Relaxed structures from a DFT study of P on In's site next to Si on In's site in InP (F-43m)

They can include metastable forms, forms that only their symmetry keeps from distorting, and reference structures, such as a clean host or a free molecule. Many lattices were held, and may come from another functional. Learned potentials proposed many of the starting structures, and made any amorphous part.

A supercell with the defect (106 In, 109 P and 1 Si atoms, charge +1), relaxed in r2SCAN:
216
Lattice="0 0 17.7201 0 17.7203 0 -17.7203 0 0" pbc="T T T"
In -2.917 2.928 0.019
In -14.684 2.972 0.001
In -17.709 5.894 0.011
In -14.77 8.878 0.001
In -11.837 11.846 0.018
In -2.919 14.729 0.05
In -8.876 14.777 0.011
In -5.891 17.717 0.001
In -0.036 11.846 0.05
In -14.868 14.898 0.196
In -17.589 17.621 0.203
P -10.269 1.513 1.447
P -13.25 4.498 1.447
P -4.38 1.427 1.488
P -7.348 4.432 1.477
P -1.4 4.362 1.5
P -16.24 7.39 1.471
P -10.334 7.416 1.476
P -4.404 7.364 1.487
P -1.487 10.31 1.474
P -13.338 10.385 1.49
P -7.399 10.355 1.485
P -4.453 13.278 1.474
P -10.401 13.36 1.501
P -7.378 16.247 1.472
P -15.934 1.377 1.633
P -13.382 16.547 1.625
P -16.45 13.424 1.669
P -1.344 16.035 1.669
In -8.834 0.018 2.945
In -5.87 2.933 2.945
In -11.699 3.064 2.868
In -14.75 5.931 2.941
In -8.828 5.936 2.936
In -2.911 5.866 2.949
In -11.834 8.891 2.945
In -5.9 8.861 2.944
In -8.892 11.849 2.95
In -2.987 11.775 2.92
P -14.607 0.148 2.999
In -17.623 2.885 2.993
In -0.003 8.846 2.955
In -14.827 11.854 2.981
In -5.916 14.764 2.952
In -11.877 14.861 2.991
In -2.913 17.661 2.983
Si -0.108 14.659 3.055
P -13.261 1.505 4.164
P -16.495 16.004 4.167
P -1.453 13.317 4.298
P -1.452 1.449 4.425
P -7.366 1.484 4.429
P -16.217 4.449 4.422
P -4.416 4.422 4.426
P -10.292 4.477 4.437
P -13.285 7.397 4.429
P -7.37 7.398 4.435
P -1.474 7.372 4.431
P -16.259 10.328 4.435
P -4.436 10.334 4.439
P -10.349 10.353 4.425
P -13.319 13.317 4.422
P -7.391 13.294 4.43
P -4.439 16.229 4.436
P -10.318 16.27 4.423
In -11.877 -0.002 5.823
In -14.768 2.888 5.819
In -14.936 14.749 5.796
In -0.026 17.553 5.803
In -5.904 0.003 5.913
In -2.938 2.94 5.893
In -8.852 2.954 5.901
In -17.717 5.904 5.909
In -11.816 5.912 5.905
In -5.902 5.9 5.903
In -2.959 8.846 5.907
In -14.764 8.863 5.912
In -8.871 8.868 5.901
In -11.829 11.833 5.894
In -5.925 11.807 5.91
In -0.008 11.83 5.883
In -8.862 14.772 5.908
In -2.939 14.761 5.884
P -16.258 1.382 7.258
P -10.386 1.468 7.324
P -13.303 4.379 7.326
P -13.385 16.229 7.259
P -4.416 1.473 7.378
P -7.378 4.423 7.385
P -1.466 4.414 7.373
P -16.24 7.381 7.383
P -10.343 7.388 7.386
P -4.427 7.37 7.39
P -13.293 10.35 7.378
P -7.398 10.337 7.393
P -1.484 10.348 7.365
P -16.27 13.272 7.394
P -10.351 13.302 7.373
P -4.418 13.281 7.362
P -7.383 16.245 7.384
P -1.497 16.215 7.398
In -8.889 0.004 8.832
In -17.692 2.896 8.789
In -11.819 2.949 8.846
In -14.766 5.874 8.836
In -11.869 14.795 8.79
In -14.778 17.711 8.815
In -5.895 2.949 8.858
In -8.859 5.906 8.854
In -2.943 5.889 8.861
In -11.82 8.87 8.861
In -5.906 8.857 8.86
In 0.001 8.864 8.857
In -14.777 11.804 8.865
In -8.877 11.826 8.863
In -2.959 11.81 8.868
In -0.015 14.75 8.875
In -5.898 14.762 8.856
In -2.962 17.71 8.868
P -13.305 1.462 10.31
P -7.382 1.463 10.323
P -1.455 1.466 10.313
P -16.25 4.394 10.303
P -10.341 4.426 10.325
P -4.416 4.416 10.346
P -13.305 7.382 10.322
P -7.386 7.383 10.338
P -1.468 7.373 10.339
P -4.434 10.334 10.346
P -10.352 10.352 10.345
P -13.299 13.31 10.313
P -7.395 13.301 10.34
P -16.243 16.244 10.319
P -10.371 16.242 10.302
P -4.434 16.236 10.349
P -16.248 10.332 10.351
P -1.486 13.281 10.359
In -11.824 0 11.801
In -14.766 2.945 11.801
In -2.926 2.936 11.812
In -8.849 2.953 11.796
In -17.708 5.881 11.814
In -11.814 5.92 11.797
In -5.9 5.906 11.807
In -14.764 8.862 11.833
In -8.862 8.872 11.809
In -2.948 8.853 11.817
In -17.718 11.814 11.833
In -11.829 11.841 11.813
In -5.915 11.821 11.815
In -14.772 14.774 11.805
In -8.888 14.781 11.812
In -2.953 14.771 11.832
In -17.711 17.716 11.807
In -5.901 17.717 11.832
P -16.241 1.471 13.292
P -10.329 1.473 13.268
P -4.378 1.452 13.313
P -13.293 4.439 13.27
P -7.369 4.424 13.285
P -1.449 4.391 13.316
P -16.246 7.378 13.305
P -10.341 7.397 13.284
P -4.421 7.372 13.295
P -7.392 10.347 13.295
P -1.475 10.331 13.302
P -13.312 10.386 13.314
P -16.236 13.302 13.302
P -10.376 13.32 13.317
P -4.436 13.293 13.301
P -13.294 16.242 13.293
P -7.387 16.239 13.304
P -1.463 16.25 13.301
In -11.781 2.983 14.726
In -8.844 5.922 14.746
In -14.754 0.01 14.763
In -8.868 0.005 14.769
In -17.705 2.907 14.82
In -5.872 2.951 14.752
In -14.763 5.899 14.774
In -2.933 5.893 14.765
In -17.709 8.876 14.79
In -11.814 8.892 14.752
In -5.904 8.862 14.756
In -8.873 11.835 14.761
In -2.961 11.807 14.766
In -14.766 11.871 14.834
In -17.718 14.77 14.776
In -11.859 14.78 14.825
In -5.89 14.777 14.792
In -2.89 17.718 14.832
P -13.263 1.507 16.201
P -7.352 1.471 16.223
P -10.317 4.448 16.227
P -13.296 7.416 16.225
P -7.375 7.389 16.245
P -1.46 7.369 16.247
P -4.434 10.333 16.246
P -7.398 13.306 16.248
P -1.477 13.289 16.242
P -16.226 4.408 16.271
P -4.393 4.409 16.255
P -16.256 10.385 16.289
P -10.356 10.372 16.253
P -4.379 16.232 16.289
P -16.235 16.256 16.261
P -10.357 16.263 16.269
P -1.369 1.393 16.394
P -13.373 13.394 16.394
In -11.797 0.086 17.716
In -8.804 2.98 17.681
In -5.88 5.907 17.712
In -11.784 5.962 17.677
In -2.957 8.84 17.705
In -8.86 8.882 17.709
In -5.926 11.81 17.706
